Formula & Space group & System & Functional & Magnetic moment [μB per atom] \\
\hline
triclinic BaSr$_{2}$CrF$_{8}$(1 1 0) & P$\bar{1}$ & 7.1 Å film & HSE & 0.33 \\
HNiOCl & R3m & (010) surface, 9.7 Å film & r²SCAN & 0.50 \\